DFT results

ZrPtS4 (P2/m), +1% biaxial strain in the (100) plane | MACE-MPA-0+D3(BJ) (machine-learned potential) | energy relative to the unstrained cell 1.638 meV/atom | mean in-plane stress, positive in tension 1.276 GPa
CrCo₇ intermetallic (P4/mmm, #123), +1.5% isotropic strain within the (001) plane | r2SCAN meta-GGA (remark: doubtful) | energy relative to the unstrained cell 1.957 meV/atom | mean in-plane stress, positive in tension 1.997 GPa
ScPdCu3Ni (R3m), +1.5% biaxial strain in the (0001) plane, other dimensions held | PET-OMat-S (machine-learned potential) | energy relative to the unstrained cell 5.829 meV/atom | mean in-plane stress, positive in tension 4.426 GPa
TaPd7 (I4/mmm), -1.5% biaxial strain in the (110) plane | SevenNet-0 (machine-learned potential) | energy relative to the unstrained cell 4.778 meV/atom | mean in-plane stress, positive in tension -3.275 GPa
CoFe intermetallic (C2/m, #12), +1.5% isotropic strain within the (001) plane | EAM (force field) (remark: doubtful: this method may have relaxed the cell to another structure than the given one) | energy relative to the unstrained cell -6.881 meV/atom | mean in-plane stress, positive in tension -3.859 GPa
2H-CuAlO2 (P63/mmc), +2.25% shear strain between [1-100] and [0001] | PET-MAD-S 1.6 (machine-learned potential) | energy relative to the unstrained cell 0.793 meV/atom | shear stress 1.115 GPa
SiC (P4̄m2, #115), -0.5% isotropic strain within the (001) plane | MEAM (force field) | energy relative to the unstrained cell 0.896 meV/atom | mean in-plane stress, positive in tension -2.865 GPa
MnCo₄Al₅ intermetallic (P4/mmm, #123), ε_[100] = -0.75%, uniaxial | PET-OMat-S (machine-learned potential) | energy relative to the unstrained cell 0.377 meV/atom | uniaxial stress, positive in tension -1.402 GPa
FePt₅ intermetallic (C2/m, #12), +1% isotropic strain within the (100) plane | PET-OMat-S (machine-learned potential) | energy relative to the unstrained cell 2.120 meV/atom | mean in-plane stress, positive in tension 2.167 GPa
copper mercury indium sulfide (CuHg₂InS₄) (Cm, #8), -2.4% isotropic strain within the (100) plane | vdW-DF-C09 | energy relative to the unstrained cell 7.665 meV/atom | mean in-plane stress, positive in tension -2.317 GPa
CsKTi₂O₁₂I₂ (C2, #5), +2.4% isotropic strain within the (001) plane | r2SCAN meta-GGA | energy relative to the unstrained cell 3.592 meV/atom | mean in-plane stress, positive in tension 1.606 GPa
cadmium tin zinc telluride (CdSnZn₂Te₄) (I4̄, #82), (001)-plane biaxial strain: +1.5%, cell clamped out of plane | DFT (PBEsol) | energy relative to the unstrained cell 3.726 meV/atom | mean in-plane stress, positive in tension 1.254 GPa